First-principles data

DFT (LDA) run on rock-salt ScSe (Fm-3m, no. 225) finished: DOS near E_F (about ±0.4 eV) = 0.664 states/eV per atom
evGW0@r²SCAN run on Al2MgS3Se (Cm, no. 8) finished: calculated band gap = 4.49 eV
LAK run on AsCsPRu2 (Cmcm, no. 63) (remark: doubtful: it includes the strain energy of another functional's geometry) finished: ΔH_f = -0.68 eV atom⁻¹
DFT-HSE06 run on GeSnTe3 (Ima2, no. 46), (010) slab, 6.3 Å slab finished: WF = 5.05 eV
DFT-HSE06 run on Ga2Mn2Si, (0001) surface slab, thickness t ≈ 10 Å (ordered-cell indices), In substitution at the outermost Ga sites finished: DOS near E_F (about ±0.2 eV) = 0.438 states/eV per atom, spin polarization around the Fermi energy = -47.55 %, highest spin moment of any atom = 3.493 Bohr magnetons
DFT-HSE06 run on Pb4SSe4Sn (C2/m, no. 12), (010) slab, 4.3 Å slab finished: calculated band gap = 1.98 eV
DFT-r2SCAN run on AlGaPt2Sr (I-4m2, no. 119), Ir on the Pt site, 1 in every 10 substituted finished: cell parameter a = 4.220 Å, length of lattice vector c = 11.14 Å, average distance from the impurity site to the 5 nearest atoms = 2.535 Å, change in average atomic volume = -0.441 %
HSE06+D3(BJ) run on Mo2S10W3 (Cm, no. 8), freestanding sheet, 1 monolayer finished: calculated band gap = 2.21 eV
r²SCAN+SOC run on AlGa3Ir4 (P4/mmm, no. 123), neutral Ir on the Al site, 32-atom supercell finished: DOS near E_F (about ±0.4 eV) = 0.383 states/eV per atom
DFT-HSE06 run on Mg5Zn (P4/mmm), neutral H interstitial, 54-atom cell finished: DOS near E_F (about ±0.4 eV) = 0.338 states/eV per atom
DFT-r2SCAN run on Ag7Au2InSn2 (Amm2, no. 38), neutral Ag on the Au site, 36-atom supercell finished: average outward displacement of the defect's nearest neighbors = 0.001 Å, largest displacement magnitude among host-lattice atoms = 0.043 Å
DFT-PBEsol run on Al2Se4Sr (Cccm, no. 66), In on the Al site, 1 in every 16 substituted finished: ΔE_sub = 1.07 eV
r²SCAN+D3(BJ) run on Pt2S4Te2V (C2/m, no. 12) finished: ΔH_f = -0.51 eV atom⁻¹
DFT (LDA) run on Ga2La2Ni3 (P2_1/m, no. 11), In on the Ga site, 1 in every 8 substituted finished: DOS near E_F (about ±0.4 eV) = 0.689 states/eV per atom
r²SCAN+SOC run on GaGeV4 (P4/mmm, no. 123), Si on the Ge site, 1 in every 4 substituted finished: DOS near E_F (about ±0.4 eV) = 0.721 states/eV per atom
TM run on Ba4N2HBr (R-3m), (11-20) surface, 8.0 Å film finished: IP = 2.27 eV
DFT-PBEsol run on InIr4Se8 (F-43m, no. 216) finished: Poisson's ratio from the Hill-averaged bulk and shear moduli = 0.368, v_L (polycrystal) = 3.339 km/s, aggregate shear-wave velocity V_S = 1.524 km/s, Debye temperature from elastic constants = 180.4 K
DFT-PBEsol run on AlHf2Ni2Sb (Fdd2, no. 43), Zr on the Hf site, 1 in every 8 substituted finished: ΔE_sub = -0.18 eV
HSEsol run on Al2Si2Sr3 (Immm, no. 71), (010) slab, 11.9 Å slab (remark: doubtful: it includes the strain energy of another functional's geometry) finished: surface energy = 0.93 J/m^2
r²SCAN+rVV10 run on AgCu6In (P-6m2, no. 187) finished: DOS near E_F (about ±0.4 eV) = 0.250 states/eV per atom
r²SCAN+D3(BJ) run on NbS11SeTa3 (Pm, no. 6) finished: theoretical density = 5.870 g cm⁻³, average nearest-neighbor distance = 2.451 Å, cell parameter a = 9.441 Å, b = 3.384 Å, length of lattice vector c = 9.837 Å, cell angle beta (conventional cell) = 106.1 °
AM05 run on HfMo2N2Ti (Imma, no. 74) finished: DOS near E_F (about ±0.4 eV) = 0.497 states/eV per atom
r²SCAN+rVV10 run on Al5CoRh4 (P4/mmm, no. 123), (110) slab, 8.3 Å slab finished: net magnetization = 0.05 μB per atom
DFT-HSE06 run on CsI3V (P6_3/mmc, no. 194), (10-10) slab, 6.9 Å slab (remark: not the ground state) finished: average nearest-neighbor distance = 3.064 Å, extent of the slab's atomic coordinates along the surface normal = 4.502 Å, shortest interatomic distance = 2.852 Å